| Crystal | Symmetry | System | Theory | Remark | Result |
|---|---|---|---|---|---|
| CuAsF5 | C2/c, no. 15 | Cl_F defect (next to 1 As), 1 of 20 replaced | HSE06+D3(BJ) | not the ground state | computed highest occupied to lowest unoccupied eigenvalue gap 4.048 eV; M_tot per cell 3.999 Bohr magnetons; largest on-site spin moment 0.836 Bohr magnetons |
| SnGe2Si13 | P-42m, no. 111 | In_Ge defect (site 1 of 2), 1 of 4 replaced | LDA | - | computed highest occupied to lowest unoccupied eigenvalue gap 0.000 eV |
| Hg10SSeTe8 | P1, no. 1 | P_Te defect (site 7 of 8), 1 of 16 replaced | LDA | - | computed highest occupied to lowest unoccupied eigenvalue gap 0.000 eV |
| Pb6SnS3Se4 | P1, no. 1 | S_Se^0 defect (site 1 of 4), periodic cell with 28 atoms | LDA | - | computed highest occupied to lowest unoccupied eigenvalue gap 0.000 eV |
| CdHg3SeTe3 | R3m | As substituting for Se, 1 in 4 | PBEsol | - | computed highest occupied to lowest unoccupied eigenvalue gap 0.000 eV |
| SnGeSe2 | P3m1 | Bi substituting for Ge (site 2 of 3), 1 in 9 | LAK | - | computed highest occupied to lowest unoccupied eigenvalue gap 0.000 eV |
| Ba2FeGe2O7 | P-421m, no. 113 | - | HISS | - | computed highest occupied to lowest unoccupied eigenvalue gap 3.581 eV; largest on-site spin moment 3.509 Bohr magnetons |
| In3PAs2 | P21, no. 4 | Sn_In defect (site 2 of 3), 1 of 12 replaced | vdW-DF2 | - | computed highest occupied to lowest unoccupied eigenvalue gap 0.000 eV |
| wolframite-type MgMoO4 | - | Cd_Mo defect, 1 of 4 replaced | TASK | - | computed highest occupied to lowest unoccupied eigenvalue gap 0.876 eV |
| ZrSe3 | P21/m | Cr substituting for Se (site 1 of 3), 1 in 24 | HSE06 | doubtful: the moment doesn't fit the electron count, so bands are partly filled on this k-mesh | computed highest occupied to lowest unoccupied eigenvalue gap 0.000 eV; M_tot per cell 3.001 Bohr magnetons; largest on-site spin moment 3.592 Bohr magnetons |
| InGa2N2As | P3m1, no. 156 | Pb_In defect (site 2 of 2), 1 of 8 replaced | HSE06 | - | computed highest occupied to lowest unoccupied eigenvalue gap 0.000 eV |
| Cs2AgTlF6 | Fm-3m, no. 225 | - | RS-DDH | - | computed highest occupied to lowest unoccupied eigenvalue gap 3.108 eV |
| MgCd6ZnSe8 | I-4m2 | Sb substituting for Se (next to 3 Cd and 1 Mg), 1 in 16 | r2SCAN | - | computed highest occupied to lowest unoccupied eigenvalue gap 0.000 eV |
| CsB3H8 | Cmcm, no. 63 | V_H^0 defect (site 1 of 3), periodic cell with 72 atoms | PBE0 | - | computed highest occupied to lowest unoccupied eigenvalue gap 2.688 eV; M_tot per cell 1 Bohr magnetons; largest on-site spin moment 0.060 Bohr magnetons |
| Ga4NPAs2 | P-4m2, no. 115 | N_i^0 defect, periodic cell with 32 atoms | LDA | - | computed highest occupied to lowest unoccupied eigenvalue gap 0.000 eV |
| Sc7AlN8 | P2/m | neutral N vacancy (site 1 of 4), 32-atom cell | HSE06 | - | computed highest occupied to lowest unoccupied eigenvalue gap 0.000 eV |
| CoTeI | - | ultrathin sheet | PBEsol | - | computed highest occupied to lowest unoccupied eigenvalue gap 0.000 eV |
| CsRbCd2P2 | P-3m1, no. 164 | Ge_P defect, 1 of 8 replaced | LDA | - | computed highest occupied to lowest unoccupied eigenvalue gap 0.000 eV |
| Ge7S2Se4Te | Cm, no. 8 | V_Se^0 defect (site 2 of 4), periodic cell with 42 atoms | HSE06 | - | computed highest occupied to lowest unoccupied eigenvalue gap 0.000 eV |
| In2Al4N5As | P3m1, no. 156 | - | AM05 | - | computed highest occupied to lowest unoccupied eigenvalue gap 0.000 eV |
| LaBiTe | P4/nmm, no. 129 | Se_Te defect, 1 of 8 replaced | LDA | - | computed highest occupied to lowest unoccupied eigenvalue gap 0.000 eV |
| Sr2CuF6 | Cmce, no. 64 | V_Sr^0 defect, periodic cell with 36 atoms | DD-r2SCANH | - | computed highest occupied to lowest unoccupied eigenvalue gap 3.626 eV; largest on-site spin moment 0.869 Bohr magnetons |
| Sc2TiO5 | Cmc21 | Hf substituting for Sc (site 1 of 2), 1 in 12 | DD-RSH-CAM | - | computed highest occupied to lowest unoccupied eigenvalue gap 3.346 eV; M_tot per cell 1 Bohr magnetons; largest on-site spin moment 0.751 Bohr magnetons |
| CoS2O6F2 | P-3, no. 147 | V_F^0 defect, periodic cell with 33 atoms | LDA+U | - | computed highest occupied to lowest unoccupied eigenvalue gap 0.490 eV |
| SnGe5S3Te3 | P1, no. 1 | P_Te defect (site 3 of 3), 1 of 12 replaced | PBEsol | - | computed highest occupied to lowest unoccupied eigenvalue gap 0.000 eV |
| Hf3TiS2Se6 | P3m1, no. 156 | S_i^0 defect, periodic cell with 48 atoms | PBEsol | - | computed highest occupied to lowest unoccupied eigenvalue gap 0.000 eV |
| Ga5AlAs3Sb3 | P3m1, no. 156 | Al_Sb^0 defect (next to 1 Al and 3 Ga), periodic cell with 48 atoms | HSE06 | - | computed highest occupied to lowest unoccupied eigenvalue gap 0.000 eV |
| InGeTe3 | P-31m, no. 162 | Bi_Te defect, 5.56% Bi doping | PBEsol+D3 | - | computed highest occupied to lowest unoccupied eigenvalue gap 0.000 eV |
| orthorhombic BaSi2 | - | Pt_Si defect (site 2 of 3), 1 of 16 replaced | PBEsol | - | computed highest occupied to lowest unoccupied eigenvalue gap 0.000 eV |
| SnGe | P21, no. 4 | V_Ge^0 defect (site 1 of 3), periodic cell with 24 atoms | HSE06 | - | computed highest occupied to lowest unoccupied eigenvalue gap 0.000 eV |
| B20 RuGe | P213 | Zr substituting for Ru, 1 in 16 | rVV10 | doubtful: the moment doesn't fit the electron count, so bands are partly filled on this k-mesh | computed highest occupied to lowest unoccupied eigenvalue gap 0.000 eV |
| In3Ga4P5As2 | Cm | neutral P vacancy (site 4 of 5), 42-atom cell | PBEsol+D3 | - | computed highest occupied to lowest unoccupied eigenvalue gap 0.000 eV |